Calculated properties

* gaseous BH(OH), name: hydrido(hydroxo)boron: binary-encounter-Bethe (BEB) theory on G0W0 levels//ωB97X-D3(BJ) (remark: not checked against measurements) incident electron energy at maximum ionization cross section 78 eV
* tungsten- and nitrogen-doped TiO₂ anatase (1 W in place of titanium and 2 N in place of oxygen in 16 formula units), minimum-energy configuration among those sampled, fully optimized, Pm symmetry, axes as in undistorted anatase, ordered a ≤ b: LDA (remark: not checked against measurements) unit-cell edge length a 3.734 angstrom, unit-cell edge length b 3.784 angstrom, c 9.451 angstrom, volume per formula unit 33.38 Å^3, largest deviation of α, β or γ from 90° 0.4 deg
* In-centred dangling bond with As₂O₂ back-bonding near the In-terminated InAs(001)/Al₂O₃ interface, 1.0 Å into the InAs from interface 1, the upper cation-terminated (001) face of InAs against Al2O3, total charge 0, reaction: In• + H2O → In-OH + H: HISS (remark: one path at one site in one model; the released atom ends up bonded, not free; the end is hardly a minimum; the climb out of an intermediate well exceeds this barrier; more than one step, with one saddle converged; not checked against measurements) reverse activation energy 0.04 eV
* HfZrO4 (Pc), Mg on Hf's site next to a vacancy of O, polar orthorhombic phase, Hf and Zr in alternate (001) planes, charge +1, spin 1/2, on the O site with 2 Hf and 1 Zr at a mean 2.11 Å, about C1 symmetry, nucleus: Hf with 7 O at 2.03 to 2.28 Å, 3.16 Å from the atom with the most spin: PBEsol on HSE06 geometries (remark: this charge is never the stable one) site spin magnetisation (Voronoi-cell integration) -0.004 electrons
* Co(CO)₄ on the Co/Si-terminated (100) surface of CoSi at an initial I coverage of 4.3 atoms nm⁻², slab area 1.17 × 10⁻¹⁴ cm² per cell: RPBE//rev-vdW-DF2 (remark: the same calculation in rev-vdW-DF2 missed its lab check on clean surfaces; it may split as it lands) E_ads (negative if bound) -0.46 eV
* hydroxylated anatase TiO2(001), with 4.7 terminal OH per nm², surface Ti atom (bonded to 6 O; 1.4 Å below the adsorbate-free surface's top heavy atom; one of 2 alike) beside intact adsorbed HfF4, coverage 0.78 per nm²: r2SCAN ΔSCF on r2SCAN+rVV10 geometries (remark: its lab check passed, but had no case like this; the real surface's full reconstruction is left out; less sure for a transition metal in a compound) Ti 2p3/2 relative binding energy (substrate line set to zero) -0.08 eV, initial-state Ti 2p3/2 chemical shift referenced to the substrate signal -0.36 eV, final-state component of the Ti 2p3/2 CLS (referenced to the substrate line) 0.28 eV
* clean GaAs(111)B-2×2, neutral Ge atom on Ga's site, 1.66 nm² cell: r2SCAN+rVV10 (remark: this method missed its lab check; includes a rearrangement of the surface) segregation energy from the 6th to the 2nd atomic layer, negative if favorable -0.30 eV
* NbSi2 (P6222), Al on Nb's site: optB86b-vdW on r2SCAN geometries (remark: not checked against measurements) Al impurity formation energy, referenced to bulk Al and bulk Nb 3.07 eV
* H-transfer step from adsorbed CH₂CHCHC to the Rh(100) surface, CH₂CHCHC* → CHCHCHC* + H*: harmonic transition-state theory on optB88-vdW//rev-vdW-DF2 (remark: the same calculation in rev-vdW-DF2 missed its lab check on barriers) lg(k_fwd/s⁻¹) at 200 °C 9.7, lg(k_fwd/s⁻¹) at 300 °C 10.3, lg(k_fwd/s⁻¹) at 400 °C 10.8, log10 of the reverse rate coefficient in s⁻¹ per surface site at 300 °C, for unit coverages of the reacting species 8.1
* the gas-phase reaction HfCl4 + SiH(OSiH3)3 → Hf(Si(OSiH3)3)Cl3 + HCl, second reactant: a molecular model of a hydride; surface modeled: silica: ωB97X-D3(BJ) (remark: the new group bends back onto the metal, which a surface may not allow) reaction entropy ΔSr (298 K, 1 bar) -8.5 J/(mol K), ΣZPE(products) − ΣZPE(reactants) -8.4 kJ/mol
* alpha-Al₂O₃, Zn–C defect pair (Zn_{Al}–C_{Al}), charge -1, spin 1/2, about C1 symmetry, nucleus: Al with 6 O at 1.75 to 2.12 Å, 3.09 Å from the atom with the most spin: DD-PBE0 on HSE06 geometries site spin magnetisation (Voronoi-cell integration) 0.007 electrons
* amorphous Si₃N₄ slab bearing 4.3 NH₂ and 4.3 NH per square nanometer of surface, etch step (*N)2(*NH)SiF + HF(g) + NH3(g) → (*N)2SiF2 + *NH2 + NH3(g) (HF breaking the Si-N back bond (to *NH), with NH3 as the proton's relay), fourfold-coordinated Si, initially 1.61 Å from F and 1.70/1.78/1.82 Å from its N neighbors, 1.70 Å bond dissociates, 1.16 nm² simulation cell: r2SCAN+rVV10 (remark: one patch of a glass that a learned potential made; one site of one small amorphous model; the surface is metastable, as it has a lower form) vacuum-referenced highest occupied eigenvalue of the slab prior to the step -4.74 eV, lowest unoccupied orbital energy of the initial slab on the absolute vacuum scale -0.89 eV
* an extra Ni atom in porous organosilicate glass (SiCOH) with two methyl groups to three Si, charge +2, Fermi level at mid-gap, mean over cells' lowest sites: DD-PBE0 on r2SCAN geometries (remark: not checked against measurements; the glass is a bond-switching model) solution energy relative to an isolated Ni atom -1.10 eV
* HfSiO4 (I41/amd), N on O's site, net spin 0 μB at charge +1 and 1 μB at charge 0: HSE06 (remark: one charge is never the lowest (negative U); the same atoms are lower as another defect; the spin is unsure; a lower electronic state was found; the carrier changes its orbital on the way; one vibration describes it poorly; such barriers missed their lab check, and real ones can be far lower) classical hole capture barrier at charge 0 from the configuration coordinate diagram 0.30 eV
* cubic InP (F4̄3m), substitutional Na impurity at the In site, charge state -2: r2SCAN 4-atom average of the P net atomic charge (Bader) at 2.6 Å from the defect center -0.92 e, 2-atom average of the In net atomic charge (Bader) at 4.1 Å from the defect center 0.83 e, 9-atom average of the In net atomic charge (Bader) at 4.2 Å from the defect center 0.83 e
* baddeleyite-type HfO₂, H–Si defect pair (Hᵢ–Si_{Hf}), spin magnetic moments of 1 and 0 μB in charge states 0 and -1, respectively: r2SCAN (remark: one charge is never the lowest (negative U); one vibration describes it poorly; the host also self-traps holes; from an extrapolated curve; such barriers missed their lab check, and real ones can be far lower) classical hole capture barrier at charge -1 from the configuration coordinate diagram 0.02 eV, activation barrier for capture of a hole at charge -1, Marcus model 0.04 eV
* third saddle point in the aqueous-phase reaction of F⁻ with the Si-Ge bond of Si(GeH₃)(OH)₂-GeH₃ (SiGe cluster model), 6 further explicit waters, etchant at 1 mol/L, associative path; at this point: H transfer: B3LYP-D4/C-PCM Si–Ge distance to the leaving group 4.151 angstrom, imaginary frequency magnitude 1213 cm^-1
* gas-phase addition RuO4 + SiCl(CH3)3 → RuO3(Si(CH3)3(O))Cl: r2SCAN-D4//ωB97X-D3(BJ) (remark: not checked against measurements; a species has a lower, rearranged form; a ground state's spin is unsure) reaction enthalpy ΔHr (298 K) 72.2 kJ/mol
* Si substituting for Ti at the coincidence interface of C54 TiSi2(001) with Ti-terminated TiN(111), one antisite atom per 1.38 nm², matched at 7:19 surface cells, rotated by 4.2°, TiN strained by -3.1% and -3.6%, with a the shortest axis and c the longest: r2SCAN (remark: this method missed its lab check; an idealized interface, with no sites tried inside the TiN; the host has moments that may be an artifact; the interface was relaxed in a higher electronic state; may depend strongly on the coverage; the conductor would break within itself first) negative of the Rice–Wang embrittling potency for an antisite atom on the TiN fracture surface -0.50 eV, areal change in work of separation, antisite atom on the TiN fracture surface -0.06 J/m2
* N_O substitutional defect near the SiO₂/GaN interface, polar-face model, 5.8 Å deep in a-SiO₂ on Ga-face GaN (0001), interface 1, 2 Si neighbours: HSE06 (remark: one site in one model; this method missed its lab check) effective correlation energy U_eff at charge state 0 2.24 eV
* zinc-blende InAs (F-43m), Bi on As's site, neutral, 1e20 defects/cm³: r2SCAN + T-matrix and Boltzmann transport (remark: this method missed its lab check; the host's gap nearly or wholly closes in this functional) lattice thermal conductivity (T = 300 K, boundary mean free path Λb = 20 nm) 2.76 W/m·K, lattice thermal conductivity (T = 300 K, boundary mean free path Λb = 100 nm) 5.25 W/m·K, lattice thermal conductivity (T = 300 K, boundary mean free path Λb = 1000 nm) 9.04 W/m·K
* GaN (P6₃mc), Y on Ga's site at the threading edge (a-type) dislocation, Burgers vector 1/3⟨11-20⟩, line along [0001], glide plane (1-100), core structure: 5/7 ring, one defect per 10.4 Å of line: HSE06 on r2SCAN geometries (remark: not checked against measurements) stable q (core site, EF 51% of the way from VBM to CBM) 0.00 e, stable q (bulk site, EF 51% of the way from VBM to CBM) 0.00 e, Fermi level above the bulk VBM at which the defect at the core changes between charge states 0 and -1 2.34 eV, Fermi level above the bulk VBM at which the defect at the core changes between charge states -1 and -2 2.71 eV
* gas-phase reaction Al(SiH3)3 → Al(SiH3)2 + SiH3: a collision-limit estimate on CCSD(T)//PBE0-D3(BJ) (remark: not checked against measurements) log10 of the upper-bound first-order rate constant (s⁻¹) in the high-pressure limit at 200 °C -12.7, log10 of the upper-bound first-order rate constant (s⁻¹) in the high-pressure limit at 300 °C -7.3, log10 of the upper-bound first-order rate constant (s⁻¹) in the high-pressure limit at 400 °C -3.5
* FE Hf₀.₅Zr₀.₅O₂(001) (Pca2_1) between Si-terminated CoSi₂(001) plates with no voltage across them, 8 cation planes thick, ordered alloy, fluorite-type CoSi2 strained to fit the film, abrupt single-domain model, polarization counted from cubic fluorite, with 1/2 O removed and 1/2 N added for each outermost cation at its top interface: r2SCAN+rVV10 (remark: not checked against measurements; the electrode is strained by up to 5.1%) ΔΦBn (mean of top and bottom interfaces, up minus down polarization) 0.28 eV, ΔE (Pup state minus P_down state) 0.14 J/m2, bias VTE on the top electrode for degenerate ±P states (linear approximation) -0.12 V
* 4H-SiC(0001) surface with 1 ML OH (one per outermost Si atom), ordered monolayer of the aminosilane C15H35NSi (O-H* + R-SiMe2(NMe2) → O-SiMe2R* + HNMe2, R = undecyl), 2.04 × 10¹⁴ molecules/cm², 1 per cell: r2SCAN+rVV10 on rev-vdW-DF2 geometries (remark: this kind of calculation missed its lab check; on the hexagonally stacked one of this polytype's two terraces; such changes were mostly too negative; the uncoated slab has two close forms, which differ in work function) ΔΦ (vacuum level shift, no band bending) 0.06 eV
* Au segregated to the coincidence interface between Mo(001) and TiN(001), solute at the most compressed of the Mo sites, 0.79 nm² of interface per solute, matching 8:9 surface unit cells, rotated 45°, TiN at -0.7% and -0.7% strain: r2SCAN (remark: not checked against measurements; an idealized interface, with no sites tried inside the TiN) solute segregation energy, referenced to a substitutional site in bulk Mo (negative values favour segregation) -0.55 eV
* a single Pt adatom at an A step (with a square microfacet) of Ti(0001): r2SCAN+rVV10 (remark: this method missed its lab check on metal adatoms) energy change on adsorbing a free atom at the step's foot (negative if bound) -8.126 eV
* clean Ru(0001), band of the scissor of CH2 bonded to C and Zn (one mode per cell) at the reacting site after the step ZnEt2 → ZnEt* + Et*, computational cell 1.0 nm² in area: PBEsol (remark: not checked against measurements; the product may have lower forms) out-of-plane IR intensity per cell 0.1 km/mol
* Ag (Fm3̄m), Mg on Ag's site at the 1/2⟨110⟩ edge dislocation, dislocation with b = 1/2⟨110⟩ lying along ⟨112⟩ in the (111) slip plane, defect–image distance 9.9 Å along the line: RPBE on PBEsol geometries (remark: the same calculation in r2SCAN missed its lab check) Eb to the dislocation, positive if attractive 0.04 eV
* interstitial H near the interface of Si3N4 on GaN(1-100), 0.0 Å into the GaN from interface 2, bonded to 1 N at charge +1, bonded to 1 Si at charge -1: HISS (remark: one site in one model; one charge is only metastable; the defect moves or rebonds away from this site; the H stays a proton, with its electrons on the stack's own atoms; its depth differs with its charge; the same calculation in HSE06 missed its lab check) thermodynamic charge transition level ε(+1/0) referenced to the GaN valence band maximum 4.47 eV
* MgZnSe2 (P-4m2), interstitial K, an ordered alloy: r2SCAN+rVV10 net atomic charge of K from Bader analysis, defect charge state +1 0.66 e, net atomic charge of K from Bader analysis, defect charge state 0 0.77 e
* K_i point defect near the SiO₂-on-Si₃N₄ interface, 2.6 Å into the amorphous SiO2 from interface 2, bonded to 7 O at charge +1: r2SCAN (remark: one site in one model; shallow levels aren't counted) stable defect charge from VBM to CBM of amorphous Si₃N₄ 1 e